Calculations on V_N near the interface of SiO2 and Si3N4, with SiO2 on top (a-Si3N4 side, 4.6 Å from interface 1, site with 3 Si nearest neighbors) with HSE06 (remark: one site in one model; shallow levels aren't counted) yield an equilibrium trap charge state with EF at Ev of a-Si3N4 of 2 e and a thermodynamically stable charge state for EF at the a-Si3N4 CBM of -3 e.